First-principles data

| Formula | Space group | System | Theory | Remark | Result | experimental value |
|---|---|---|---|---|---|---|
| manganese tantalum oxide Mn$_{2}$Ta$_{2}$O$_{7}$ | C2/m, monoclinic | (110)-oriented surface, 10.5 Å thin film | r2SCAN+rVV10 | not the ground state | valence band maximum below the vacuum level 5.98 eV | - |
| TiTa5Pt2 | P-4m2 | neutral H interstitial, 32-atom cell | r2SCAN | - | max. displacement of host atoms 0.090 Å | - |
| Zr-Pd-In compound ZrPd$_{2}$In | P4/mmm, tetragonal | (110)-oriented surface, 9.6 Å thin film | PBEsol | - | E$_{vac}$ − E$_{F}$ 4.14 eV | - |
| Cu-Sn compound CuSn$_{4}$ | P4/nbm, tetragonal | (101)-oriented surface, 8.6 Å thin film | r2SCAN | - | E$_{vac}$ − E$_{F}$ 4.11 eV | - |
| CrB-type ScSi | Cmcm, orthorhombic | (100)-oriented surface, 7.9 Å thin film | r2SCAN+D3(BJ)-ATM | - | DOS within ~0.2 eV of E$_{F}$ 0.838 states/eV per atom | - |
| Au-Ag compound Au$_{3}$Ag$_{2}$ | P4/m, tetragonal | (110)-oriented surface, 13.5 Å thin film | r2SCAN | - | E$_{vac}$ − E$_{F}$ 4.52 eV | - |
| W$_{2}$SnS$_{4}$Se$_{2}$ | Cm, monoclinic | sheet, 1-layer | rev-vdW-DF2 | doubtful | valence band maximum below the vacuum level 5.67 eV | - |
| scandium hafnium nitride ScHf$_{4}$N$_{5}$ | R$\bar{3}$m, rhombohedral | neutral vacancy on the hafnium sublattice ($\mathrm{V_{Hf}}$) (site 1 of 2), pure-element reservoirs, 30-atom supercell | HSE06 | doubtful: it includes the strain energy of another functional's geometry | formation energy E$_{f}$ 1.89 eV | - |
| Ti7Rh | Immm | - | r2SCAN | - | heat of formation -0.22 eV/atom | - |
| La2Sn2O7 | Fd-3m | Sc substituting for Sn, 1 in 8 | r2SCAN | - | substitutional energy -2.41 eV | - |
| ruthenium iridium silicide Ru$_{2}$IrSi$_{3}$ | P4/mmm, tetragonal | (110)-oriented surface, 6.3 Å thin film | HSEsol | - | E$_{vac}$ − E$_{F}$ 5.07 eV | - |
| calcium gallium nitride Ca$_{3}$GaN | Pm$\bar{3}$m, cubic | substitutional phosphorus impurity at the nitrogen site ($\mathrm{P_{N}}$), site fraction 1/7 | r2SCAN | - | substitutional energy 0.64 eV | - |
| Nb-W-Mo compound Nb$_{2}$W$_{2}$Mo | Fmm2, orthorhombic | (110)-oriented surface, 9.1 Å thin film | vdW-DF3-opt2 | - | DOS within ~0.2 eV of E$_{F}$ 0.840 states/eV per atom | - |
| Mg-Ir-Rh-Sn compound Mg$_{4}$IrRhSn$_{2}$ | P$\bar{6}$m2, hexagonal | - | HSE06 | - | DOS within ~0.4 eV of E$_{F}$ 0.331 states/eV per atom | - |
| Ca-Hf-Pd compound CaHf$_{3}$Pd$_{12}$ | P4/mmm, tetragonal | neutral vacancy on the hafnium sublattice ($\mathrm{V_{Hf}}$) (site 2 of 2), simulation box of 32 atoms | r2SCAN | - | mean outward relaxation of the nearest neighbours around the defect -0.036 Å; max. displacement of host atoms 0.164 Å | - |
| calcium hafnium nitride CaHfN$_{2}$ | R$\bar{3}$m, rhombohedral | substitutional cadmium impurity at the calcium site ($\mathrm{Cd_{Ca}}$), site fraction 1/16 | PET-OMat-S+D3(BJ) (machine-learned potential) | - | substitutional energy 3.23 eV | - |
| ScSi$_{2}$TaO$_{8}$ | I$\bar{4}$m2, tetragonal | - | vdW-DF2 | - | hole effective mass (harmonic mean over directions) 2.381 m₀ | - |
| Nb-V-Mo compound Nb$_{8}$V$_{2}$Mo | - | (100) film, approximately 8 Å thick, indexed in the ordered unit cell, with W on the outermost V sites | optB88-vdW | - | E$_{vac}$ − E$_{F}$ 4.41 eV | - |
| Mg-Hf-Pt-Bi compound MgHfPt$_{2}$Bi$_{2}$ | Fdd2, orthorhombic | substitutional niobium impurity at the hafnium site ($\mathrm{Nb_{Hf}}$), site fraction 1/4 | HSE06 | - | calculated E$_{gap}$ (HOMO-LUMO) 0.000 eV | - |
| Pt-Al compound Pt$_{2}$Al$_{3}$ | P$\bar{3}$m1, trigonal | - | optB88-vdW | - | DOS within ~0.4 eV of E$_{F}$ 0.189 states/eV per atom | - |
| beryllium cadmium telluride Be$_{4}$CdTe$_{5}$ | I$\bar{4}$m2, tetragonal | (100)-oriented surface, 4.1 Å thin film | PBEsol | - | calculated bandgap 1.86 eV | - |
| Ta-Ru compound Ta$_{2}$Ru$_{3}$ | I4/mmm, tetragonal | (110)-oriented surface, 4.5 Å thin film | rMS-RPBEl | doubtful | DOS within ~0.2 eV of E$_{F}$ 0.829 states/eV per atom | - |
| Ta-W-Mo compound Ta$_{4}$W$_{2}$Mo$_{3}$ | P$\bar{3}$m1, trigonal | (10$\bar{1}$0)-oriented surface, 3.9 Å thin film | HSE06 | - | E$_{vac}$ − E$_{F}$ 4.23 eV | - |
| Co-Pd compound Co$_{3}$Pd | - | (0001) film, ca. 8 Å thick | PBEsol | - | DOS within ~0.2 eV of E$_{F}$ 0.743 states/eV per atom; spin polarization ratio near the Fermi energy -61.51 %; max. atomic spin moment m$_{s}$ 1.844 μB | - |
| W-Mo-Cu-Al compound WMo$_{3}$Cu$_{2}$Al$_{10}$ | Cmmm, orthorhombic | neutral vacancy on the copper sublattice ($\mathrm{V_{Cu}}$), simulation box of 32 atoms | PBEsol | - | DOS within ~0.4 eV of E$_{F}$ 0.201 states/eV per atom | - |
| Fe-Co-Pd compound FeCo$_{3}$Pd$_{3}$ | Imm2, orthorhombic | (100)-oriented surface, 4.0 Å thin film | HSE06 | doubtful: it includes the strain energy of another functional's geometry | specific surface energy 1.67 J/m^2 | - |
| Sr5N2SeS | Cm | - | PET-MAD-S 1.6 (machine-learned potential) | - | polycrystalline shear wave velocity 2.533 km/s; Debye temperature from elastic constants 283.9 K | - |
| gold silicide Au$_{4}$Si | C222$_{1}$, orthorhombic | - | HSE06 | - | DOS within ~0.4 eV of E$_{F}$ 0.111 states/eV per atom | - |
| PdSe2 | Pbca | Be substituting for Pd, 1 in 8 | r2SCAN | doubtful: it includes the strain energy of another functional's geometry | substitutional energy 0.32 eV | - |
| CaZn2GaAl | I-4m2 | (100) surface, 4.1 Å film | PBEsol | - | specific surface energy 1.09 J/m^2 | - |
| OsSbTe | P2$_{1}$/c, monoclinic | - | r2SCAN | - | lattice parameter a 6.663 Å; lattice parameter b 6.565 Å; unit-cell edge length c 6.731 Å; crystal density 10.82 g/cc; average nearest-neighbor distance ⟨d$_{NN}$⟩ 2.633 Å; cell angle beta (conventional cell) 113.6 deg | density = 10.96 g/cm³ (arsenopyrite type, 298 K, X-ray density) |
| Ni-Au-Zn compound NiAu$_{2}$Zn$_{3}$ | - | (101) film, slab thickness of about 9 Å, surface indexed in the ordered cell | PBEsol | - | calculated bandgap 0.00 eV | - |